## elementary step Ni(CH2CHCH2)(CH2CHCH)* + * → Ni(CH2CHCH2)* + CH2CHCH* on Ni(111)
rev-vdW-DF2 results
remark: this method missed its lab check; the saddle has no imaginary mode on a rigid slab
forward barrier Ea,fwd, referenced to the adsorbed reactant: 0.48 eV

## O vacancy near the amorphous-Al2O3/bixbyite-In2O3(001) interface, interface 2, depth 1.9 Å into a-Al2O3, 3 aluminum neighbors
TASK results
remark: one site in one model; shallow levels aren't counted; a lower structure may be missing
lowest-energy charge state throughout the gap of In2O3 (bixbyite): 2 e

## hydroxyl-covered anatase TiO2(001) with a terminal OH density of 4.7 × 10¹⁴ cm⁻², surface O atom (bonded to 2 Ti, and to Ti of the adsorbate; 0.9 Å below the adsorbate-free surface's top heavy atom) beside the adsorbed product of the step O-H* + TiCl4 → O-TiCl3* + HCl, at a coverage of 0.78/nm²
r²SCAN ΔSCF on r²SCAN+rVV10 geometries results
remark: its lab check passed, but had no case like this; the real surface's full reconstruction is left out; the product may have lower forms
EB(O 1s) (adsorbate-free surface E_vac = 0, calibrated to one experimental line): 535.71 eV
O 1s BE shift from the substrate signal: 0.06 eV
initial-state term of ΔEB(O 1s) relative to the substrate line: -0.08 eV
screening component of the substrate-referenced oxygen 1s binding-energy shift: 0.14 eV

## Pca2₁ ZrO2 with 6.25% Sc on cation sites, compensated by vacancies on 1.56% of O sites, (001) film, -1% biaxial strain, Zr30Sc2O63 SQS cell, single domain, axis 1 = long axis, axis 3 ∥ P (fluorite reference)
r²SCAN results
remark: not checked against measurements
stiffness coefficient C11: 384 GPa
stiffness coefficient C22: 386 GPa
stiffness coefficient C33: 397 GPa
stiffness coefficient C23: 137 GPa
stiffness coefficient C13: 118 GPa
stiffness coefficient C12: 163 GPa